Simulation summary

monoclinic ScAcNa₂Te₄ (P2/m) was studied in r²SCAN+rVV10, where its me* equals 0.71 mₑ.

tetragonal RuNi₄Y₂Ge₃ (P4̄m2) was studied in r²SCAN + spin-orbit coupling, where its magneto-crystalline anisotropy energy density K_MCA equals -0.23 MJ/m³, its E_MAE equals -0.23 meV per magnetic atom and its spin contribution to the magnetization equals 0.14 T.

tetragonal Pd₄SrAs₃ (P4/mmm) was studied in DFT (r2SCAN), where its absorptive part of the interband relative permittivity at 0.5 eV equals 48, its absorptive part of the interband relative permittivity at 0.75 eV equals 26, its absorptive part of the interband relative permittivity at 1 eV equals 24, its absorptive part of the interband relative permittivity at 1.25 eV equals 16, its absorptive part of the interband relative permittivity at 1.5 eV equals 11 and its absorptive part of the interband relative permittivity at 2 eV equals 15.

Within hybrid DFT (HSE06), monoclinic OsTiCaO₆ (C2) is found to have a theoretical band gap of 1.5 eV.